Calculated properties

According to rigid-ion Morse (force field), MgZn3O4(11-20) (P3m1) (6.4 Å slab) has a γ_surf of 1.27 J m⁻².

According to SevenNet-0 (machine-learned potential), Pt_Ni in NiSi (nickel monosilicide) (Pmmn) (1/16 substitution) (remark: doubtful: it relaxed to a cell whose proportions differ from the given one's by over 8%) has an energy of substitution of 0.00 eV.

According to DFT (PBEsol), K5Ba2Sb3(100) (I4/mmm) (11.6 Å slab) has a γ_surf of 0.32 J m⁻².

According to DFT (PBEsol), ZrTiSi2(010) (P21/m) (7.4 Å slab) has a mean density of states in a window of roughly ±0.2 eV centred on E_F of 0.599 states/eV per atom.

At the HSE06@PBE level, trirutile magnesium tantalate(001) (9.2 Å slab) shows an ionisation energy of 8.87 eV.

According to DFT (PBE), Li2ZnCdP2 (P-4m2) has a calculated largest energy gap near the Fermi level of 0.954 eV and a calculated occupied-unoccupied gap of 0.954 eV.

According to PBE+D3(BJ), a neutral Se vacancy (site 4 of 4) in MoReS2Se2 (P1) (24-atom cell, from the pure elements) (remark: doubtful: the cells may differ in a second way, such as a distortion that only some of them made, so their differences needn't come from the stated change) has an E_form of 1.59 eV.

According to HSE06@PBE, a (110) film of InP (indium phosphide) (approximately 12 Å thick, with Sb on the outermost P sites) has a calculated minimum vertical band gap of 1.094 eV.